Simulation summary

Cr2In [I4/mmm] by RPA@r²SCAN => formation energy from the elements 0.22 eV atom⁻¹
BaSe [P63/mmc] by DFT (r2SCAN) => formation energy from the elements -2.32 eV atom⁻¹; vs lab value: BaSe (cubic, Fm-3m): formation enthalpy = -364 kJ/mol